gas-phase dissociation ZnEt(vinyl)⁻ → Zn(vinyl) + C2H5⁻ by ωB97M-V//ωB97X-D3(BJ) (remark: not checked against measurements; the ion is at best metastable) => energy of dissociation at 0 K 2.74 eV